compound  space group  method  result
TaSbO4  #9  r²SCAN  electronic dielectric constant 5.33; frequency of the softest optical mode at the Brillouin-zone center 61 cm⁻¹; top of the phonon spectrum at Γ with the LO–TO correction applied 933 cm⁻¹
TlGe3AsSe5  #1  r²SCAN  electronic dielectric constant 8.88
InZrCl4F  C2/m  r²SCAN  electronic dielectric constant 3.84
CuScS2  P3m1  r²SCAN  electronic dielectric constant 9.34; frequency of the softest optical mode at the Brillouin-zone center 100 cm⁻¹; top of the phonon spectrum at Γ with the LO–TO correction applied 396 cm⁻¹
CsVMoO6  Ima2  r²SCAN  electronic dielectric constant 5.07; wavenumber of the softest optical phonon -173 cm⁻¹; top of the phonon spectrum at Γ with the LO–TO correction applied 957 cm⁻¹; maximum refractive index n over all polarization directions 2.41; maximum principal value of the vanadium Born effective charge tensor 6.86 e
BiAl(BO3)2  #5  HSE  electronic dielectric constant 2.74; frequency of the softest optical mode at the Brillouin-zone center 112 cm⁻¹; top of the phonon spectrum at Γ with the LO–TO correction applied 1519 cm⁻¹
SrThBr6  #51  r²SCAN  electronic dielectric constant 4.15
CsNaZrO3  I4mm  r²SCAN  electronic dielectric constant 3.51; frequency of the softest optical mode at the Brillouin-zone center 91 cm⁻¹; top of the phonon spectrum at Γ with the LO–TO correction applied 763 cm⁻¹; mean infrared-active phonon frequency 189 cm⁻¹; ε_ionic 8.3